compound	system	functional	remark	result
a single Ru adatom at a B step (with a triangular microfacet) of Rh(111)	-	transition-state theory on r2SCAN+rVV10 with PBEsol's prefactor	this method missed its lab check on barriers; the adatom is metastable, as it's lower once it enters or rearranges the surface; the program warned about an electronic state; functionals disagree on its spin; the slab's magnetism may be an artefact; the prefactor is assumed, and may be tenfold off; only a scale, as the barrier is under 3 kT	single-path rate of adatom descent at the step via atomic exchange at 25 °C 2.5e+11 s⁻¹; single-path rate of adatom descent at the step via atomic exchange at 100 °C 4e+11 s⁻¹; single-path rate of adatom descent at the step via atomic exchange at 250 °C 6.8e+11 s⁻¹; single-path rate of adatom descent at the step via atomic exchange at 400 °C 9.2e+11 s⁻¹
clean Ru(0001) surface	reaction MoO2Cl2 → MoO2Cl* + Cl* at a full inhibitor layer of butylphosphonic acid (bound by BuPO3H2 → PC4H10O3* + ½ H2; 5.7 per nm²), supercell area 1.57 nm², p_gas = 10 Pa	transition-state theory on rev-vdW-DF2//r2SCAN+rVV10	not checked against measurements; an inhibitor lifts off the surface, over an unknown barrier; includes a rearrangement of the surface; the inhibitors move aside, over an unknown barrier; the reference layer relaxed to a lower form; the top may be a constrained point on the way into the layer; with estimated vibrations	decadic logarithm of the reverse reaction rate constant, k in s⁻¹, at 400 °C 12.1